Calculated properties

r2SCAN predicts that NbRuCo$_{2}$ in P4/mmm ([001], [110] shear strain component = +3%) has a lowest zone-centre optic mode frequency (negative when imaginary) of 164.1 cm^-1.
SCAN predicts that Nb$_{3}$Mo$_{4}$ in R$\bar{3}$m (remark: doubtful: it includes the strain energy of another functional's geometry) has an enthalpy of formation of -0.12 eV per atom.
r2SCAN gives W4MoC5 in Amm2 a length of lattice vector a of 2.833 angstrom, a b-axis lattice constant of 14.56 angstrom, a lattice parameter c of 5.043 angstrom, a volumetric mass density of 14.23 g cm⁻³ and a mean nearest-neighbour distance of 2.196 angstrom.
PET-OMat-S (machine-learned potential) gives Hf$_{3}$ZrSe$_{8}$ in P2/m an orientation-averaged phonon thermal conductivity at room temperature of 1.883 W/m·K and a Tr(κ$_{L}$)/3 at room temperature with zero isotopic mass variance of 1.898 W/m·K.
PET-OMAD-S+D3(BJ) (machine-learned potential) gives wurtzite InN in P63mc (+1.8% shear strain between [1-100] and [11-20]) a strain energy of 0.730 meV/atom and a shearing stress of 0.852 GPa.
EAM (force field) predicts that WPtAl in P4/nmm (remark: without LO-TO splitting) has a highest phonon wavenumber at q = 0 (without LO–TO splitting) of 279 cm^-1.
AM05 predicts that MgRuCoSi in F$\bar{4}$3m (keeping the MgRuRhSi lattice) has a DOS within ~0.2 eV of E$_{F}$ of 0.642 states/eV per atom, a mean Fermi velocity ⟨v$_{F}$⟩ of 4.045 10⁵ m/s and a largest on-site spin moment of 0.000 μB.
PBEsol gives CuCNTe in R3m a V/N of 22.8 Å³ per atom.
HSE06 gives RaCd2Sb2 in P-3m1 a lowest zone-centre optic mode frequency (negative when imaginary) of 41.10 cm^-1.
HSE12s predicts that HfZrGe2As2 in P4mm has a calculated band gap of 0.00 eV.
EAM (force field) gives Pd$_{3}$Al in I4/mcm (remark: doubtful) a polycrystalline longitudinal sound velocity of 4.713 km s⁻¹, a shear sound speed (polycrystalline) of 2.137 km s⁻¹ and an elastic Debye temperature θ$_{D}$ of 289.9 K.
BLYP+D3(BJ) predicts that Cs$_{2}$Na$_{2}$HgP$_{2}$ in R$\bar{3}$m (remark: doubtful) has a direction-averaged hole mass m$_{h}$ (harmonic mean) of 1.771 m0.
PBEsol gives MgCd$_{2}$S$_{3}$ in P$\bar{3}$m1 (biaxial ε$_{∥}$ = -0.5%, (0001) plane) a lowest zone-centre optic mode frequency (negative when imaginary) of 79.29 cm^-1, an orientation-averaged phonon thermal conductivity at room temperature of 2.300 W/m·K, an in-plane (⊥ c) lattice thermal conductivity at room temperature of 2.370 W/m·K, a lattice contribution to the c-axis thermal conductivity at room temperature of 2.160 W/m·K and a Tr(κ$_{L}$)/3 at room temperature with zero isotopic mass variance of 2.309 W/m·K.
r2SCAN gives Zr$_{4}$C$_{3}$O in Cmmm a V/N of 12.8 Å³ per atom.
r2SCAN+SOC gives Sn$_{5}$SSe$_{3}$Te in I4mm an enthalpy of formation of -0.35 eV per atom.
r2SCAN predicts that RbNaLi2Te2 in P4mm has a conduction-band effective mass of 0.28 m0.
r2SCAN+D3(BJ) gives LiYCl$_{4}$ in C2/m (+2% uniaxial deformation along [010]) (remark: without LO-TO splitting) a highest phonon wavenumber at q = 0 (without LO–TO splitting) of 309 cm^-1.
PBEsol gives TlYTe$_{2}$ in R3m (remark: doubtful: the gap is so narrow that the bands may be inverted) a conduction-band effective mass of 0.39 m0.
LDA gives MgLaScCd in F$\bar{4}$3m an enthalpy of formation of -0.16 eV per atom.
rVV10 predicts that Ni$_{2}$Te in Cmcm (remark: without LO-TO splitting) has a highest phonon wavenumber at q = 0 (without LO–TO splitting) of 255 cm^-1.
LDA gives Ba$_{2}$ScZrO$_{6}$ in Fm$\bar{3}$m a DOS within ~0.2 eV of E$_{F}$ of 0.741 states/eV per atom, a Hill shear modulus of 81.81 GPa, a modulus of elasticity (Hill average) of 208.3 GPa, a stiffness matrix element C11 of 298.5 GPa, a stiffness matrix element C12 of 80.35 GPa and a stiffness matrix element C44 of 67.40 GPa.
HSE06 predicts that GaPOTeSe2 in P1 has a V/N of 26.5 Å³ per atom.
HSE06 gives CsTaO3 in Pm-3m a length of lattice vector a of 4.099 angstrom, a volumetric mass density of 8.726 g cm⁻³, a mean nearest-neighbour distance of 2.219 angstrom and an average distance d$_{avg}$ from Cs to the 12 nearest atoms of 2.898 angstrom.
rVV10 predicts that TaPdTe$_{3}$S in P3m1 has a DOS within ~0.2 eV of E$_{F}$ of 0.625 states/eV per atom, a Hill shear modulus of 17.74 GPa, a modulus of elasticity (Hill average) of 46.38 GPa, a stiffness matrix element C11 of 96.60 GPa, a stiffness matrix element C12 of 28.69 GPa and a stiffness matrix element C13 of 26.00 GPa.